Simulation summary

DFT-r2SCAN predicts that YCuSe$_2$ (P3m1) (remark: signs depend on the cell's orientation) has a piezoelectric strain coefficient (d15) of -7.5 pC/N, a piezoelectric strain coefficient (d22) of 1.7 pC/N, a piezoelectric strain coefficient (d31) of -0.2 pC/N and a piezoelectric strain coefficient (d33) of -1.4 pC/N.
r2SCAN+rVV10 and r2SCAN gives ordered Hg$_{0.5}$Zn$_{0.5}$Se (Pmn2$_1$) (remark: signs depend on the cell's orientation) a piezoelectric strain coefficient (d15) of 13.3 pC/N, a piezoelectric strain coefficient (d24) of 12.4 pC/N, a piezoelectric strain coefficient (d31) of 3.8 pC/N, a piezoelectric strain coefficient (d32) of 2.0 pC/N and a piezoelectric strain coefficient (d33) of -5.1 pC/N.